Simulation summary

zinc monoxide, Ir_{Zn}, charge 0, spin 3/2, about C3v symmetry, nucleus: Zn with 4 O at 1.97 Å, 3.31 Å from the atom with the most spin, mean of 3 alike
functional: hybrid DFT (HSE06)
eQV_zz/h (⁶⁷Zn): 3.78 MHz
electric field gradient asymmetry parameter: 0.04
N↑ − N↓ in the atom's Voronoi cell: 0.004 electrons
d-projected spin magnetization within the atom's PAW sphere: 0.002 electrons